MgCdZn2O4 (Amm2) / r²SCAN / compression modulus: 118 GPa